First-principles data

rocksalt barium monosulfide (Fm-3m), (111)-plane biaxial strain: -0.75%
functional: PBEsol
bulk modulus B: 48 GPa
lab value: BaS (Fm-3m): bulk modulus 55.1 GPa (powder, isothermal, pressure derivative assumed 5.5, static compression)

cubic boron monophosphide, at 12 GPa
functional: HSE06
calculated bandgap: 1.91 eV
lab value: BP (adamantine, F-43m) at ambient pressure: band gap 2.0 eV (300 K)